When Hg₂Sn₄Se₂STe₃ [Pm] is calculated with evGW0@r²SCAN, the computed E_gap is 0.84 eV.

We ran HSE06 on PbMgS₂ (100) [C2/m] (22.5 Å thick film) and found that its computed minimum vertical band gap is 2.254 eV.

We ran r²SCAN+D3(BJ)-ATM on a neutral H interstitial in LaRhGa [P4/nmm] (24-atom cell, from the pure elements) and found that its formation energy E_f is -0.78 eV.

We ran HSE06 on NiBaGe (010) [Pnma] (4.2 Å thick film) and found that its computed minimum vertical band gap is 0.577 eV.

When Si₂CGe (110) [Fmm2] (13.0 Å thick film) is calculated with r2SCAN, the E_vac − E_VBM is 4.85 eV.

When Nb₂TaTiC₃ (112̄0) [R3m] (6.2 Å thick film) is calculated with HSE03, the E_vac − E_F is 3.46 eV.

When TiZrGe (001) [I4/mmm] (7.4 Å thick film) is calculated with BEEF-vdW, the electronic density of states near the Fermi level (within about 0.2 eV) is 1.281 states/eV per atom.

We ran HSE06 on PtRb₄As₂ (112̄0) [R3̄m] (8.7 Å thick film) (remark: doubtful: it includes the strain energy of another functional's geometry) and found that its E_surf is 0.25 J/m².

We ran PBEsol on SnMgSr (100) [Pnma] (4.0 Å thick film) and found that its E_surf is 0.84 J/m².

When Ga₂NbZr₃C₂ (112̄0) [P3m1] (6.5 Å thick film) is calculated with HSE06, the E_vac − E_F is 2.95 eV.

We ran HISS on CuNiSrSi (112̄0) [P6̄m2] (10.1 Å thick film) and found that its electronic density of states near the Fermi level (within about 0.2 eV) is 0.418 states/eV per atom.

When AuPtBaAsSb [P4/nmm] is calculated with WC, the electronic density of states near the Fermi level (within about 0.4 eV) is 0.336 states/eV per atom.

We ran r2SCAN on CuYBC (100) [P4/nmm] (3.5 Å thick film) and found that its E_vac − E_F is 3.47 eV.

When Mn₄NbP₂ (100) [P4₂/mnm] (16.7 Å thick film) is calculated with PBEsol (remark: doubtful), the E_surf is 2.62 J/m².

When a Ti atom occupying a Sb lattice site (Ti_Sb) in a sheet of SbBO₃ (on 1 of 6 sublattice sites) is calculated with r2SCAN (remark: doubtful), the electron affinity χ is 2.62 eV.

When neutral Tl on the Zr site (Tl_Zr) in ZrPbTl₂S₄ [C2/c] (supercell size: 32 atoms) is calculated with r2SCAN, the average outward movement of the atoms coordinating the defect site is 0.155 Å and the maximum host-atom displacement Δr_max is 0.229 Å.